Simulation summary

r2SCAN run on Mg3S2Se (Cc, No. 9) finished: highest principal lattice thermal conductivity (LTC) at 300 K from an r2SCAN phonon BTE calculation = 14.72 W/m·K
r2SCAN run on gadolinium iron germanide (GdFe2Ge2) (I4/mmm, No. 139) finished: cell volume per atom = 17 Å^3/atom
a fit to the RPA's screening (on r²SCAN's bands) run on Al2As2O7Sr (R-3c, No. 167) finished: screening parameter μ = 1.32 Å⁻¹
r2SCAN run on ordered RaHf0.75Ti0.25O3 (P4/mmm, No. 123) finished: magnetic moment per atom = 0.0 μ_B/atom
HSE06 run on strontium praseodymium cobalt oxide (SrPrCoO4) (I4mm, No. 107) (remark: 4f levels left out) finished: calculated bandgap = 2.9 eV
r2SCAN run on scandium indium oxide (Sc2InO) (P63/mmc, No. 194), (10-10) facet finished: surface formation energy = 1.1 J/m^2
r2SCAN run on chromium gallium carbide (Cr2GaC) (P63/mmc, No. 194) finished: modulus of elasticity in shear = 95 GPa, modulus of elasticity = 234 GPa
r2SCAN run on B2 AgMg (Pm-3m, No. 221) finished: density ρ = 6.09 g/cm3, energy above the convex hull of competing phases = -29 meV atom⁻¹, cohesive energy = 2.50 eV atom⁻¹, density of states at the Fermi level = 0.27 per eV per atom [experimental value: density = 6.042 g/cm³ (single crystal, 298 K)]